Q: What does r²SCAN give for the (1 0 0) surface plane of GaNi<sub>2</sub>O<sub>4</sub> (Fd-3m, No. 227)?
A: The molecular NH<sub>3</sub> adsorption energy (DFT, r2SCAN) is -0.80 eV.